## AlIr₂Zn (space group #225)
vdW-DF-cx results
cell volume per atom: 14 Å³/atom

## HfMnPdTi (space group #99)
DFT-LDA results
density of states N(E) averaged over approximately E_F ± 0.2 eV: 0.711 states/eV per atom
average band velocity magnitude at E_F: 3.839 10⁵ m/s

## GePb₆Sn₅ (space group #156)
r2SCAN+rVV10 results
density of states N(E) averaged over approximately E_F ± 0.4 eV: 0.229 states/eV per atom

## AgSi (space group #71)
DFT-LDA results
density of states N(E) averaged over approximately E_F ± 0.2 eV: 0.300 states/eV per atom
average band velocity magnitude at E_F: 6.796 10⁵ m/s

## CaCu₂Zr (space group #123)
DFT (PBEsol) results
density of states N(E) averaged over approximately E_F ± 0.2 eV: 0.930 states/eV per atom
Hill shear modulus: 32.56 GPa
E_Hill: 84.78 GPa
C11: 102.5 GPa
C12: 60.69 GPa
C13: 45.91 GPa

## CdSc2Ag (space group P4/mmm), on the lattice of CdY2Ag
WC results
remark: without LO-TO splitting
highest-frequency Γ mode without LO–TO splitting: 158 cm-1

## F₅GaRb₂ (space group #123)
DFT (PBEsol) results
static k value: 6

## InSSiTe₂ (space group #5)
BEEF-vdW results
cell volume per atom: 31 Å³/atom

## BaO₂Sr (space group #51)
DFT (r2SCAN) results
maximum phonon frequency at Γ (simulation cell): 471.5 cm-1

## GaNbO₄ (space group #216), uniaxially strained by +0.75% along [110]
DFT (PBEsol) results
remark: without LO-TO splitting
highest-frequency Γ mode without LO–TO splitting: 1011 cm-1

## Cs₅CuSb₂ (space group #166)
PET-OMat-S+D3(BJ) (machine-learned potential) results
cell volume per atom: 43 Å³/atom

## Al₅CoPt (space group #8), with the lattice vectors of CoNiAl₅
hybrid DFT (HSE06) results
computed energy band gap: 0.0 eV